Crystal	Symmetry	Case	Functional	Work function [eV]
KCu₄S₃	P4/mmm	(102)-oriented surface	r2SCAN	4.65
Sr₂Pd	Pnma	(100)-oriented surface	r2SCAN	2.62